Calculated properties

Ca2Rh3IrGe4 (P-4m2) was studied in r²SCAN, where its ε_2^inter(3 eV) equals 11 and its ε_2^inter(5 eV) equals 6.5.

Within r²SCAN, Ta4GaSi (P4/mcc) is found to have a minimum Ga–Ga interatomic distance of 2.54 angstrom, a minimum Si–Si interatomic distance of 2.54 angstrom and a minimum Ta–Si interatomic distance of 2.61 angstrom.

Al2FeMn (I4/mmm) was studied in r²SCAN, where its dip position in the reflection spectrum equals 420 nm and its R_min at the reflectivity dip equals 49 %.

L12 CoNi3 (Pm-3m) was studied in r²SCAN, where its number of electrons in occupied 3d states per Co atom equals 7.7, its DOS-weighted average of E − E_F over occupied Co 3d states equals -2.77 eV, its number of electrons in occupied 3d states per Ni atom equals 8.8 and its DOS-weighted average of E − E_F over occupied Ni 3d states equals -2.49 eV.

Within r²SCAN, CaGePtSi2 (I4mm) is found to have a number of electrons in occupied 3p states per Si atom of 2.8 and a DOS-weighted average of E − E_F over occupied Si 3p states of -4.26 eV.

B6Fe8La3 (Fmmm) was studied in r²SCAN, where its number of electrons in occupied 2p states per B atom equals 2.7 and its DOS-weighted average of E − E_F over occupied B 2p states equals -3.35 eV.

Within r2SCAN+rVV10, NbF5 (C2/m) is found to have a conduction-band effective mass at 20° from the a axis of 3.7 m_0 and an effective electron mass in the b direction of 4.2 m_0.

Within r²SCAN, BaGe2Sn2 (I4/mmm) is found to have a ρλ along the worst axis of 33.2 ×10⁻¹⁶ Ω m².

Br4CsLiPb (P2_1/m) was studied in r2SCAN+rVV10, where its volume per atom equals 32.7 Å^3/atom.

Within r²SCAN, Li4O6OsTc (C2) is found to have a size of the spin moment per osmium atom with spin-orbit interaction included of 0.46 μB and a size of the spin moment per technetium atom with spin-orbit interaction included of 1.18 μB.

Within r2SCAN+U, AlMnO8W2 (P-1) is found to have an energy above the ground-state hull of 72 meV atom⁻¹ and a ρ of 7.45 g/cm3.

Within r²SCAN, BaGaIrO6 (P312) is found to have a mean combined spin moment of each Ir atom and the polarization it induces of 1.81 μB.